DFT results

At the HSE06 level, a F-for-C substitution (FC) in 4H-CSi (space group P6_3mc, No. 186) (4H polytype, charge 0, spin 1/2, on the quasi-cubic site of C, about Cs symmetry, nucleus: C with 4 Si at 1.83 to 1.89 Å, 1.83 Å from the atom with the most spin, mean of 2 alike) shows an A(¹³C) principal value (smallest in magnitude) of 18.8 MHz, an A(¹³C) principal value (second largest in magnitude) of 19.0 MHz, a largest-magnitude principal value of the ¹³C hyperfine tensor of 25.9 MHz and a core-polarization contribution to the ¹³C isotropic hyperfine coupling constant of -0.19 MHz.